| Crystal | Symmetry | Functional | Result |
|---|---|---|---|
| ZnGa3Al4 | Imm2 | DFT-r2SCAN | ε<sub>2</sub> at 3 eV excluding the intraband (Drude) term 8.4; ε<sub>2</sub> at 5 eV excluding the intraband (Drude) term 1.7 |
| KDyP<sub>4</sub>O<sub>12</sub> | C2/c, no. 15 | DFT-r2SCAN | DOS effective mass m<sub>d</sub>* of the conduction band 0.52 mₑ; N<sub>c</sub> at 300 K 9.3e+18 cm^-3; gap to the next-higher conduction band 0.64 eV; effective mass (holes) 8.6 mₑ; valence-band density-of-states effective mass 11 mₑ; effective DOS N<sub>v</sub> (T = 300 K) 8.7e+20 cm^-3 |
| Sc<sub>2</sub>Cu<sub>2</sub>Ag | P4/mbm, no. 127 | DFT-r2SCAN | electronic DOS at the Fermi energy 0.75 per eV per atom |
| YRhPtIn | F-43m, no. 216 | DFT-r2SCAN | mean atomic volume 19 Å3/atom |
| CaBi<sub>2</sub>Cu<sub>2</sub>O<sub>4</sub>Te<sub>2</sub> | I4/mmm, no. 139 | r²SCAN+rVV10 | bare conduction-electron plasma energy E<sub>p</sub> 2.85 eV; lowest bare plasma energy over all polarisations 1.21 eV; lowest plasmon frequency 1.80 eV; width of the transparent window on the high-energy side of the plasmon 0.00 eV; α<sub>s</sub> (opaque sample) 66 %; light transmittance τ<sub>v</sub> of a 10 nm layer 89 % |
| HfMnIr<sub>2</sub> | Fm-3m, no. 225 | DFT-r2SCAN | relative change in magnetic moment per unit volumetric strain, (dM/M)/(dV/V) 0.25; B 217 GPa |
| neptunium dioxide (NpO<sub>2</sub>) | Fm-3m, no. 225 | r²SCAN+U | Np spin moment magnitude (with SOC) 2.57 μ_B; net μ<sub>spin</sub> (SOC) 2.87 μB per formula unit |
| LaCoZn | P-62m, no. 189 | DFT-r2SCAN | mean atomic volume 20 Å3/atom |